DFT results

At the r2SCAN level, neutral interstitial Kr in trigonal Hf$_{6}$NS in No. 163 (32-atom cell, from the pure elements) shows a formation energy of 6.6 eV. According to r2SCAN, the (001) surface plane of cubic BaPtGa in No. 198 (10.2 Å film) has an average nearest-neighbor distance of 2.652 Å, a height difference between the highest and lowest nuclei in the film of 8.557 Å and a minimum nearest-neighbour distance of 2.390 Å. At the r2SCAN level, a thin film exposing the (110) face of MgY$_{2}$Au (about 8 Å thick, with Hg for the outermost Au) shows a density of states within about 0.2 eV of the Fermi energy of 1.021 states/eV per atom. According to r2SCAN+D3(BJ)-ATM+SOC, the (100) surface of Sc2ZrAl5 in I4/mmm (10.2 Å film) has a work function Φ of 3.8 eV. At the r2SCAN level, Sn substituting for Si in trigonal tantalum disilicide in No. 151 (1 in 18) shows a unit-cell edge length a of 4.819 Å, a c lattice constant of 6.611 Å, a mean dopant–neighbour distance over the 14 closest atoms of 2.914 Å and a volume change per atom of 2.430 %. According to HSE06, the (100) surface plane of monoclinic MnAu$_{2}$Ag$_{6}$ in No. 12 (11.7 Å film) has a density of states within about 0.2 eV of the Fermi energy of 0.267 states/eV per atom, a spin polarization around the Fermi energy of -2.93 % and a maximum spin magnetic moment on a single atom of 4.558 μ_B. At the OFR2 level, Cd substituting for vanadium in rutile vanadium dioxide in No. 136 (1 in 8) shows a density of states within about 0.4 eV of the Fermi energy of 0.294 states/eV per atom, a spin polarization around the Fermi energy of 89.08 %, a total spin moment per cell of 4.999 μ_B and a maximum spin magnetic moment on a single atom of 1.480 μ_B. According to r2SCAN, the (11-20) surface plane of hexagonal Nb$_{4}$B$_{2}$SnAs in No. 187 (8.3 Å film) has an average nearest-neighbor distance of 2.338 Å, a height difference between the highest and lowest nuclei in the film of 7.250 Å and a minimum nearest-neighbour distance of 2.174 Å. According to HSE06, the (010) surface plane of rhombohedral Hg$_{2}$Zn$_{3}$Se$_{4}$Te in No. 160 (6.3 Å film) has a CBM depth below vacuum of 4.0 eV. According to vdW-DF3-opt2, filled skutterudite Co$_{4}$SnSb$_{12}$ has a density of states within about 0.4 eV of the Fermi energy of 0.361 states/eV per atom. At the r2SCAN+rVV10 level, Cl substituting for F (site 2 of 6) in triclinic Ag$_{3}$SbF$_{12}$ in No. 2 (1 in 24) shows a substitution energy E$_{sub}$ of 1.1 eV. At the HSE06 level, P substituting for O (next to 1 Mg and 3 Ti) in karrooite (magnesium dititanate) in No. 63 (1 in 30) shows a unit-cell edge length a of 3.777 Å, a lattice constant b of 9.822 Å, a c lattice constant of 10.04 Å, a mean dopant–neighbour distance over the 4 closest atoms of 2.431 Å and a volume change per atom of 3.272 %.